Computed values

- HfGaSi (Cmcm): DFT (r2SCAN) mean imaginary dielectric constant ε₂ due to interband transitions at wavelengths of 800 to 2500 nm 25